First-principles data

Within r2SCAN+rVV10, BN(110) (F-43m) on a Cu2O(110) (Pn-3m) substrate is found to have a W_sep of 1.58 J/m², a minimum interfacial distance of 1.53 angstrom and a potential step due to the interface dipole of 1.02 eV.
Within r2SCAN+rVV10, Ni2Si(100) (Pnma) on a LuTaO4(010) (P2/c) substrate (remark: this method failed a lab check: work of separation) is found to have a W_sep of 1.20 J/m².
Al0.0625Ga0.9375As0.5P0.5/In0.625Ga0.375As0.1875P0.8125 on GaAs(001) was studied in HSE06 with spin–orbit coupling, where its conduction band lineup (In0.625Ga0.375As0.1875P0.8125 measured from Al0.0625Ga0.9375As0.5P0.5) equals -0.323 eV, its valence band lineup (Al0.0625Ga0.9375As0.5P0.5 measured from In0.625Ga0.375As0.1875P0.8125) equals 0.078 eV, its calculated band gap Eg of Al0.0625Ga0.9375As0.5P0.5 equals 1.750 eV and its calculated band gap Eg of In0.625Ga0.375As0.1875P0.8125 equals 1.505 eV.
Within r2SCAN+rVV10, Ta(110) on ZrO2(001) (tetragonal zirconia structure) (remark: this method failed a lab check: a work of adhesion's change between two substrates) is found to have a W_sep of 2.72 J/m², a Wad (capped at 2γ_metal) of 2.72 J/m² and a contact angle of 93 degrees.
Within r2SCAN+rVV10, TaO2(100) (P42/mnm) on a Dy2O3(110) (Ia-3) substrate is found to have a minimum interfacial distance of 1.86 angstrom and a potential step due to the interface dipole of 2.49 eV.
Within r2SCAN+rVV10, NdGa2(10-11) (P6/mmm) on a BAs(110) (F-43m) substrate is found to have a minimum interfacial distance of 2.18 angstrom and a potential step due to the interface dipole of -1.20 eV.
Pt2Si(100) (I4/mmm) on a GeTe(100) (Fm-3m) substrate was studied in r2SCAN+rVV10, where its minimum interfacial distance equals 2.46 angstrom and its potential step due to the interface dipole equals 0.86 eV.
Within r2SCAN+rVV10 with HSE06 band edges, a Bi(0001) contact to ML GeSe (remark: this method failed a lab check: a barrier's change between two contacts, against spectra) is found to have an n-SBH of 0.986 eV and a p-SBH of 0.884 eV.